According to MACE-MPA-0 (machine-learned potential), Pb5S2Se3 (space group I4/mmm) has a volume of 29.1 Å³ per atom.